Simulation summary

| crystal | functional | remark | result |
|---|---|---|---|
| InS (010) on top of Mg<sub>2</sub>PN<sub>3</sub> (100) | r2SCAN+rVV10 with HSE06 band edges | - | VBM of InS relative to Mg<sub>2</sub>PN<sub>3</sub> -0.29 eV; CBM of InS relative to Mg<sub>2</sub>PN<sub>3</sub> -3.55 eV |
| ZnSnP<sub>2</sub> (100) on top of AlAs (100), coincidence cell 2 | r2SCAN+rVV10 with dielectric-dependent hybrid r2SCAN band edges | not checked against measurements | VBM of ZnSnP<sub>2</sub> relative to AlAs 0.33 eV; CBM of ZnSnP<sub>2</sub> relative to AlAs -0.13 eV |
| CaNb2O4 (010) grown on lithium cobalt oxide (0001) | r2SCAN+rVV10 with HSE06 band edges | - | VBM of CaNb<sub>2</sub>O<sub>4</sub> relative to LiCoO<sub>2</sub> 2.93 eV; CBM of CaNb<sub>2</sub>O<sub>4</sub> relative to LiCoO<sub>2</sub> 0.77 eV |
| MgAl<sub>2</sub>Se<sub>4</sub> (0001) on top of La<sub>2</sub>Pd<sub>2</sub>O<sub>5</sub> (100) | r2SCAN+rVV10 with HSE06 band edges | - | VBM of MgAl<sub>2</sub>Se<sub>4</sub> relative to La<sub>2</sub>Pd<sub>2</sub>O<sub>5</sub> 0.14 eV; CBM of MgAl<sub>2</sub>Se<sub>4</sub> relative to La<sub>2</sub>Pd<sub>2</sub>O<sub>5</sub> -0.76 eV |
| I4/mmm Ba4As2O(001) on Pnma Sb2Se3(100) | r2SCAN+rVV10 with HSE06 band edges | - | VBM of Ba<sub>4</sub>As<sub>2</sub>O relative to Sb<sub>2</sub>Se<sub>3</sub> 0.95 eV; CBM of Ba<sub>4</sub>As<sub>2</sub>O relative to Sb<sub>2</sub>Se<sub>3</sub> 0.74 eV |
| AgAlTe<sub>2</sub> (103) on top of CuInTe<sub>2</sub> (103), coincidence cell 2 | HSE06 | not checked against measurements | VBM of AgAlTe<sub>2</sub> relative to CuInTe<sub>2</sub> -0.42 eV; CBM of AgAlTe<sub>2</sub> relative to CuInTe<sub>2</sub> 0.70 eV |
| Ca<sub>2</sub>Sn (001) on top of AgScSe<sub>2</sub> (10-14) | r2SCAN+rVV10 with HSE06 band edges | - | VBM of Ca<sub>2</sub>Sn relative to AgScSe<sub>2</sub> 1.21 eV; CBM of Ca<sub>2</sub>Sn relative to AgScSe<sub>2</sub> 0.24 eV |
| MgGeN<sub>2</sub> (120) on top of CaMoO<sub>4</sub> (101) | r2SCAN+rVV10 with HSE06 band edges | - | VBM of MgGeN<sub>2</sub> relative to CaMoO<sub>4</sub> 2.14 eV; CBM of MgGeN<sub>2</sub> relative to CaMoO<sub>4</sub> 1.49 eV |